Simulation summary

When gaseous PdF2 (name: palladium difluoride) is calculated with binary-encounter-Bethe (BEB) theory on Hartree-Fock orbitals with an ωB97M-V threshold (remark: not checked against measurements; Hartree-Fock's electronic state may differ from DFT's; a ground state's spin is unsure), the total electron-impact ionization cross section at 100 eV is 6.10 Å², the total electron-impact ionization cross section at 200 eV is 5.64 Å², the total electron-impact ionization cross section at 500 eV is 3.77 Å² and the total electron-impact ionization cross section at 1000 eV is 2.41 Å².